{"compound": "crystalline Ru/amorphous Al₂O₃, with 2 O/nm² at the interface", "method": "r2SCAN with HSE06 band edges", "remark": "a learned potential made the glass; doubtful", "Schottky barrier height for holes [eV]": 3.536}
{"compound": "In contact to AlSb(110)", "method": "r²SCAN", "interfacial energy γ [J m⁻²]": 0.26}
{"compound": "ZnS₀.₆₂₅Se₀.₀₆₂₅Te₀.₃₁₂₅/Mg₀.₈₇₅Hg₀.₁₂₅S heterojunction, pseudomorphic on GaAs(001)", "method": "HSE06 with spin–orbit coupling", "conduction band offset of the second layer with respect to the first layer [eV]": -0.222, "valence band offset of the first layer with respect to the second layer [eV]": 1.498, "theoretical band gap E_g of the first layer [eV]": 2.139, "theoretical band gap E_g of the second layer [eV]": 3.415}
{"compound": "ZrPt₃ contact to InGaP₂(001)", "method": "r2SCAN with HSE06 band edges", "remark": "this method failed its lab check", "Schottky barrier height for electrons [eV]": 0.80, "Schottky barrier height for holes [eV]": 0.93}
{"compound": "monolayer WSe2 on V(110)", "method": "r2SCAN+rVV10 with HSE06 band edges", "remark": "this method failed a lab check: a barrier's change between two contacts, against spectra", "Schottky barrier height for electrons [eV]": 0.827, "Schottky barrier height for holes [eV]": 0.922}
{"compound": "Pm-3n Mo3Si(100) on I4/mmm Ba2ZrS4(001)", "method": "r2SCAN+rVV10", "minimum interfacial distance [Å]": 2.56, "interfacial dipole [eV]": 1.76}
{"compound": "Sn in place of Ga or In at the interface of In0.5Ga0.5P on GaAs(001)", "system": "1.56×10¹⁴ per cm²", "method": "r²SCAN", "energy at the Ga site in bulk In₀.₅Ga₀.₅P relative to the main interface site [eV]": 0.09}
{"compound": "MgF₂(100) on a ZrN(100) substrate", "method": "r2SCAN+rVV10", "remark": "this method missed its lab check", "ion-clamped dielectric constant of the film perpendicular to its plane": 1.96}
{"compound": "amorphous Sc0.6Ge0.4O1.24N0.31 on 4H-SiC", "method": "r²SCAN", "remark": "a learned potential made the glass", "dielectric layer mass density [g/cm3]": 3.868, "relative permittivity of the insulating film at optical frequencies": 3.960}
{"compound": "Ag₂F(10-10)/Sn₂S₃(001) interface", "method": "r2SCAN+rVV10 with HSE06 band edges", "remark": "this method failed a lab check: a barrier's change between two metals on one substrate", "Schottky barrier height for electrons [eV]": 0.38, "Schottky barrier height for holes [eV]": 0.85}
{"compound": "Cmcm ScSi(010) on P-4m2 HgCdTe2(100) [zincblende (110)]", "method": "r2SCAN+rVV10", "remark": "this method failed a lab check: work of separation", "interface separation energy [J m⁻²]": 1.20}
{"compound": "Cr(111) on a NbSi₂(0001) substrate", "method": "r2SCAN+rVV10", "interface separation energy [J m⁻²]": 3.87, "minimum interfacial distance [Å]": 2.34, "junction contact potential [eV]": -0.41}